At the r2SCAN level, La4Ga2Sn5 intermetallic [P2/m] shows a width of hyperbolic range of 0.00 eV and a mean interband ε2 from 800 to 2500 nm of 33.

At the r2SCAN level, AgGaSn intermetallic [Imm2] shows a width of hyperbolic range of 0.00 eV and a mean interband ε2 from 800 to 2500 nm of 53.

According to r2SCAN, LaMgNi2 intermetallic [P63/mmc] has a width of hyperbolic range of 0.00 eV and a mean interband ε2 from 800 to 2500 nm of 34.

At the r2SCAN level, Ti3Ir2Zn intermetallic [P-3m1] shows a width of hyperbolic range of 0.00 eV and a mean interband ε2 from 800 to 2500 nm of 39.

According to r2SCAN+rVV10, La3AsS2 [Immm] has a width of hyperbolic range of 0.00 eV and a mean interband ε2 from 800 to 2500 nm of 1.3.

According to r2SCAN, Ta6Nb5Ir [Immm] has a width of hyperbolic range of 0.00 eV and a mean interband ε2 from 800 to 2500 nm of 38.

According to r2SCAN, AgZn3Ga [Cmcm] has a width of hyperbolic range of 0.00 eV and a mean interband ε2 from 800 to 2500 nm of 48.

According to r2SCAN, Ti2RhSn intermetallic [P4/mmm] has a width of hyperbolic range of 0.00 eV and a mean interband ε2 from 800 to 2500 nm of 42.